{"compound": "C2H4* + O* → CH2CH* + OH* on Mo(110)", "method": "harmonic transition-state theory on r²SCAN+rVV10//rev-vdW-DF2", "remark": "the same calculation in rev-vdW-DF2 missed its lab check on barriers", "log10(k_f/s⁻¹) at 200 °C, per site at unit coverages": -1.8, "log10(k_f/s⁻¹) at 300 °C, per site at unit coverages": 0.8, "log10(k_f/s⁻¹) at 400 °C, per site at unit coverages": 2.7, "log10 of the reverse reaction rate per site in s⁻¹ at unit coverages and 300 °C": 6.1}
{"compound": "CH3CH2OH(ads) → CH3CHOH(ads) + H(ads) on Ru(0001) at a PhEt precoverage of 1.3 nm⁻²", "system": "1.59 nm² cell, PhEt: ethylbenzene", "method": "harmonic transition-state theory on rev-vdW-DF2", "remark": "this method missed its lab check on clean surfaces' barriers", "log10(k_1/s⁻¹), forward step, T = 200 °C": 5.5, "log10(k_1/s⁻¹), forward step, T = 300 °C": 6.8, "log10(k_1/s⁻¹), forward step, T = 400 °C": 7.6, "log10 of the reverse reaction rate per site in s⁻¹ at unit coverages and 300 °C": 5.2}